Simulation summary

PBE run on U4Si3 in C2/m finished: magnetic moment = 0.00 μB/atom
r2SCAN0 run on BeHBO3 in P1 finished: magnetic moment = 0.00 μB/atom
r2SCAN+rVV10 run on Hg3Te2Se in P3112 finished: magnetic moment = 0.00 μB/atom
PBE run on KBiMn2O6 in Ima2 finished: magnetic moment = 0.00 μB/atom
r2SCAN run on NH4(HF)2F in Imm2 finished: magnetic moment = 0.00 μB/atom
PBE run on Heusler LuPd2Sn finished: magnetic moment = 0.00 μB/atom
r2SCAN+U run on Co2Sc3F15 in Pmm2 finished: magnetic moment = 0.00 μB/atom
r2SCAN run on SmRhPb in P-62m (remark: 4f moments left out) finished: magnetic moment = 0.00 μB/atom
r2SCAN run on Gd3HCO2 in R-3m (remark: the magnetic order is undecided) finished: magnetic moment = 0.00 μB/atom
PBE run on β-LiGaO2 finished: magnetic moment = 0.00 μB/atom
PBE run on K2HfSe3 in Cmcm finished: magnetic moment = 0.00 μB/atom
r2SCAN run on PbCdTi2O6 in R-3 finished: magnetic moment = 0.00 μB/atom
r2SCANh run on YHfO3F in P2_1/c finished: magnetic moment = 0.00 μB/atom
r2SCAN run on Sc3Zr15In2 in Pm finished: magnetic moment = 0.07 μB/atom
r2SCAN run on LiNiPO4 in Cmcm finished: magnetic moment = 0.00 μB/atom
r2SCAN+rVV10 run on Mn2MoCl7 in C2 (remark: the magnetic order is undecided) finished: magnetic moment = 0.00 μB/atom
r2SCAN+D4 run on PCl3 in P-1 finished: magnetic moment = 0.00 μB/atom
r2SCAN+U+rVV10 run on ordered W0.5Mo0.5Cl3 in P312 finished: magnetic moment = 0.00 μB/atom
HSE06 run on Li3NbSe4 in P-43m finished: magnetic moment = 0.00 μB/atom
r2SCAN run on RbBF4 in I-42m finished: magnetic moment = 0.00 μB/atom
PBE run on Li5SbO5 in C2/m finished: magnetic moment = 0.00 μB/atom
LDA run on TlCdVO4 in Cc finished: magnetic moment = 0.00 μB/atom
PBE run on Cs3Cr2Br3Cl6 in R3m finished: magnetic moment = 0.00 μB/atom
r2SCAN run on RaOs2O6 in Fd-3m finished: magnetic moment = 0.00 μB/atom